{"formula": "bare Mo(110)", "case": "surface Mo atom (bonded to H and 10 Mo, and to 2 B of the adsorbate; level with the adsorbate-free surface's top heavy atom) beside reacted B2H6 (split into B2H5 (on Mo) and H (on Mo)), coverage 0.89 per nm²", "xc": "r2SCAN on r2SCAN+rVV10 geometries", "remark": "other products may be lower", "Bader charge on Mo in the ground state [e]": 0.34, "q_Bader(Mo) with the core hole (hole charge included) [e]": -0.15}